tetragonal Ta7Te4 in I-4m2, no. 119 by DFT (PBE) -> D_calc 9.83 g/cc, atomization energy per atom 6.10 eV per atom, DOS at the Fermi level 0.73 per eV per atom
tetragonal Au2BaGe2 in I4/mmm, no. 139 by r2SCAN meta-GGA -> D_calc 9.83 g/cc, formation energy ΔEcp relative to the most competing phases 9 meV/atom, atomization energy per atom 3.85 eV per atom, DOS at the Fermi level 0.35 per eV per atom
rhombohedral GaGd2Ir3 in R-3m, no. 166 by DFT (PBE) -> D_calc 14.48 g/cc, formation energy ΔEcp relative to the most competing phases 10 meV/atom, atomization energy per atom 6.13 eV per atom, DOS at the Fermi level 0.53 per eV per atom
rhombohedral Hf2O12Sn3Ta2 in R3m, no. 160 by r²SCAN+rVV10 -> D_calc 7.87 g/cc, formation energy ΔEcp relative to the most competing phases 138 meV/atom, atomization energy per atom 6.64 eV per atom
trigonal Au2ReSc3 in P-3m1, no. 164 by r2SCAN meta-GGA -> D_calc 10.78 g/cc, formation energy ΔEcp relative to the most competing phases 155 meV/atom, atomization energy per atom 4.96 eV per atom, DOS at the Fermi level 0.52 per eV per atom
orthorhombic H4La2O2Pt in Fmmm, no. 69 by r2SCAN meta-GGA -> D_calc 7.25 g/cc, formation energy ΔEcp relative to the most competing phases -121 meV/atom, atomization energy per atom 4.95 eV per atom
cubic Ni3Ta4Zn in Fm-3m, no. 225 by r2SCAN meta-GGA -> D_calc 12.14 g/cc, formation energy ΔEcp relative to the most competing phases 780 meV/atom, atomization energy per atom 5.38 eV per atom, DOS at the Fermi level 1.06 per eV per atom
monoclinic Co2La3O8Sr in Cm, no. 8 by r²SCAN+U -> D_calc 6.71 g/cc, formation energy ΔEcp relative to the most competing phases -16 meV/atom